Computed values

- WF₆ adsorption on chlorinated monoclinic HfO₂(1̄11) bearing 2.3 μ1-Cl and 6.9 μ2-Cl per nm², intact molecule, surface coverage 0.76 nm^-2: r2SCAN+rVV10 (remark: not checked against measurements) E_ads (negative for stable adsorption) -0.32 eV
- adsorbed In cluster of size n = 5 on Ru(0001), most favorable lying-down configuration: r2SCAN+rVV10 shortest In-In internuclear distance in the cluster 2.98 Å, minimum distance to surface Ru atoms 2.71 Å, Bader net charge on the supported cluster (positive = electron-deficient) 1.24 e, Σm_Hirshfeld over the cluster atoms (spin only) 0.0 μB, energy to detach the cluster from the support with its shape held frozen (positive if bound) 11.93 eV
- HfO₂ (polar orthorhombic, No. 29) doped with Nb on 3.12% of cation sites and N on 1.56% of anion sites, fully relaxed, single Hf₃₁NbO₆₃N SQS: r2SCAN+rVV10 mean qB(Nb) 2.78 e, mean qB(Hf) 2.73 e, mean qB(O) -1.36 e, mean qB(N) -1.59 e
- V_O filled by one H in amorphous In-Zn-O, In:Zn = 1:2, 3-site average, 4 Zn around the site: HSE06 (remark: a learned potential made the glass; not checked against measurements; in r2SCAN it would probably ionise first at some sites) lowest elementary-step barrier for H leaving a metal to become a hydroxyl, charge +1 1.22 eV, smallest activation energy for an elementary H jump between metal cations, charge state +1 2.08 eV
- two-atom system of uncharged K and I in free space, lowest state found, head-on (180° c.m. scattering), c.m. energies: scalar-relativistic PBE0 (remark: not checked against measurements) distance of closest approach at 1000 eV 0.605 Å, distance of closest approach at 3000 eV 0.4109 Å
- Ti substitutional at the Te site of freestanding single-layer 2H-MoTe₂: rev-vdW-DF2 (remark: not checked against measurements) formation energy when neutral (from hcp Ti and solid Te) 1.98 eV
- GaP, manganese substitutional on gallium, minimum-energy configuration at every charge state: HSE06 (remark: not checked against measurements) (0/-1) charge transition level above the VBM at -1.5% hydrostatic volume change 0.243 eV, (0/-1) charge transition level above the VBM at +1.5% hydrostatic volume change 0.220 eV, ε(0/-1) − E_VBM at -2% (001) biaxial strain, lowest-energy orientation 0.245 eV, ε(0/-1) − E_VBM at +2% (001) biaxial strain, lowest-energy orientation 0.199 eV, (0/-1) charge transition level above the VBM at +1% strain under uniaxial stress along [110], most favorable defect orientation 0.224 eV
- underdense amorphous InGaZnO₄ of density 5.53 g/cm³, Ga atom (neighbours O at 1.80, 1.83, 1.86 and 1.87 Å; nearest metal Zn at 2.92 Å; 2.41 Å from the defect) at interstitial H (charge +1; as a hydroxyl; nearest metals Ga at 2.4 Å, In at 2.7 Å, Ga at 2.8 Å, Zn at 2.9 Å and Ga at 2.9 Å): r²SCAN (remark: such values missed their lab check; a learned potential made the glass) ⁷¹Ga quadrupolar coupling constant C_Q -16.4 MHz, electric field gradient asymmetry parameter 0.86
- a shorted capacitor of polar (Pca21) Hf0.5Zr0.5O2 (001) between W-ended WN(0001) electrodes, 8 cation planes thick, ordered alloy, NiAs-type WN strained to fit the film, abrupt single-domain model, polarization counted from cubic fluorite: PBEsol on r2SCAN+rVV10 geometries (remark: not checked against measurements; the electrode is strained by up to 7.2%) out-of-plane electric field E_film (negative if opposed to the polarization P) -0.3 MV/cm
- diamond cubic Si [Fd-3m], Se on Si's site: r2SCAN with HSE06 band edges zero-phonon energy for electron capture at a centre of charge +2 0.70 eV
- SiO₂ on polar GaN surfaces, O vacancy (charge +2; 4.4 Å into the amorphous SiO2 from the interface at the Ga face (0001) of GaN; nearest its centre are O at 0.2 Å, Si at 1.5 Å and Si at 1.8 Å) in a stack: PBEsol on HSE06 geometries (remark: atoms' shifts narrowly missed their lab check; one small model of the interface; includes a wider rearrangement of the stack; atoms move off their sites; the defect has rebonded away from its first site) initial-state contribution to the defect-induced O 1s binding-energy shift of an atom 0.2 Å from the defect's center 0.88 eV, initial-state contribution to the defect-induced Si 2p binding-energy shift of an atom 1.5 Å from the defect's center 0.64 eV, initial-state contribution to the defect-induced Si 2p binding-energy shift of an atom 1.8 Å from the defect's center 1.39 eV, initial-state contribution to the defect-induced O 1s binding-energy shift of an atom 2.4 Å from the defect's center 0.43 eV, defect-induced initial-state O 1s binding-energy shift for one atom 2.6 Å from the defect center (lower-valued of 2 site types at that distance) 0.44 eV, defect-induced O 1s BE shift without final-state effects (one atom 2.6 Å from the defect center, higher signed value of the 2 site types there) 0.58 eV
- conversion of adsorbed CH₃C(CH₂)N and adsorbed oxygen into adsorbed CH₃C(CH)N and adsorbed OH on Mo(321): optB88-vdW//rev-vdW-DF2 (remark: not checked against measurements) reaction energy at infinite separation of the adsorbed species 0.17 eV
- β-Ga₂O₃, vacancy on Ga's site, 1×10²⁰ defects per cm³ on octahedral gallium sites, each of charge -3, ignoring scattering by free electrons and holes: r2SCAN + T-matrix and Boltzmann transport (remark: this method missed its lab check on dopants that give free carriers; the defect's scattering is probably a little low; a lower structure may have been missed; this charge state may not be the stable one) average rate of phonon scattering by defects at 1.5 THz 6.8 ns⁻¹, average rate of phonon scattering by defects at 2 THz 26 ns⁻¹, average rate of phonon scattering by defects at 3 THz 120 ns⁻¹, average rate of phonon scattering by defects at 4 THz 130 ns⁻¹, average rate of phonon scattering by defects at 6 THz 150 ns⁻¹
- rock-salt LuS [Fm3̄m]: HSE06 (remark: not checked against measurements) product of bulk resistivity and electron mean free path, ρ₀λ, for constant mean free path 9.39 ×10⁻¹⁶ Ω m²
- Li₃Pb [Fm3̄m], crystal structure from r2SCAN: LAK + Boltzmann transport with a constant relaxation time (remark: the same calculation in r2SCAN missed its lab check on Hall coefficients for a constant mean free path) normal Hall coefficient at 295 K (low field, negative for n-type conduction) 2.30 ×10⁻¹⁰ m³/C
- two-atom system of uncharged Be and Rb in free space, lowest unrestricted SCF solution located: scalar-relativistic r2SCAN expectation value of the S² operator with the atoms 2.4 Å apart 0.77, expectation value of the S² operator with the atoms 2.6 Å apart 0.76, expectation value of the S² operator with the atoms 2.8 Å apart 0.77, expectation value of the S² operator with the atoms 3 Å apart 0.77
- OZn, magnesium–vacancy complex (Mg(Zn)–V(Zn)), charge -1, spin 1/2, about Cs symmetry, nucleus: Zn with 4 O at 1.96 to 1.98 Å, 3.55 Å from the atom with the most spin: PBEsol on HSE06 geometries ⁶⁷Zn quadrupolar coupling constant CQ -0.75 MHz, net spin within the atom's Voronoi cell 0.002 electrons
- a-HfO₂/a-InGa₃Zn₂O₈ stack, O atom (bonded to 1 N at 1.49 Å, 1 Ga at 1.91 Å and 1 Zn at 2.19 Å; bonded to the added N; 6.0 Å into the amorphous InGa3Zn2O8 from the interface) at an O vacancy with added N (charge +1; 6.7 Å into the amorphous InGa3Zn2O8 from the interface) in a stack: r2SCAN ΔSCF on HSE06 geometries (remark: atoms' shifts narrowly missed their lab check; one small model of the interface; includes a wider rearrangement of the stack) O 1s binding energy shift with respect to the same atom without the defect 2.03 eV
- Ti(CH₃)Cl* → Ti(CH₃)* + Cl* on the Al-terminated Al₃Ti(110) surface: RPBE//rev-vdW-DF2 (remark: the program warned about an electronic state) transition-state energy relative to the adsorbed reactant 1.01 eV
- gaseous Si(O)MeF⁻, doublet, anion of: fluoro(methyl)oxosilicon: ωB97X-D3(BJ) d(Si–O) 1.557 Å, d(Si–C) 1.915 Å, d(Si–F) 1.667 Å, C–Si–F valence angle 100 °, C–Si–O valence angle 116 °, F–Si–O valence angle 116 °
- initially bare RuAl(110), after adsorbing 12.0 Cl per nm², 1.00 nm² cell: r2SCAN+rVV10 (remark: a rebuilt layer, which a real surface needn't reach; r2SCAN+rVV10's magnetism here may be an artefact; this method missed its lab check on level shifts) work function (WF) 6.73 eV, work function change relative to the unmodified surface 1.90 eV
- O-site N in amorphous In-Zn mixed oxide ([In]:[Zn] = 2:1), O site with bond lengths of 1.94, 2.03 Å (O–Zn) and 2.19, 2.20 Å (O–In) before defect formation, εF at the CBM, μ = ½E(N₂) and ½E(O₂): HSE06 (relaxed in HSE06) (remark: a learned potential made the glass; not checked against measurements, and a related check on crystals missed; one site in one model; the glass itself moved as HSE06 relaxed it) charged-state formation energy (q = +1) 5.25 eV, charged-state formation energy (q = -1) 4.23 eV
- Os [P6₃/mmc], slip by 1/3[1-100] on (0001): LDA on r2SCAN geometries (remark: not checked against measurements) unstable stacking energy, atoms relaxed only perpendicular to the fault plane 1381 mJ/m², generalized stacking fault energy (GSFE) at the end of the slip path, relaxed only normal to the fault plane 806 mJ/m²
- gas-phase reaction AsH2(NHMe) → AsH + MeNH2: PBE0-D3(BJ) (remark: not checked against measurements; the products need a change of spin) ΔH^‡(298 K), single step 181.0 kJ mol⁻¹, entropy of activation at 298 K and 1 bar (one step) 1 J/(mol K)